DFT results

Formula; Symmetry; System; Method; Result
ordered PbSe0.4Te0.6 (100) surface; I4/mmm, No. 139; thickness t = 6.7 Å; mBEEF; calculated band gap 0.00 eV
Be3Se2S; C2/m; -; HSE06+D3; bulk modulus B 33 GPa